tetragonal PbCu2FeSe4 [I-42m, #121] by Boltzmann equation in r2SCAN → mode-averaged phonon linewidth normalized by frequency at 300 K with the r2SCAN meta-GGA 2.4 %
orthorhombic Hf3PdC [Cmcm, #63] by Boltzmann equation in r2SCAN → mode-averaged phonon linewidth normalized by frequency at 300 K with the r2SCAN meta-GGA 0.6 %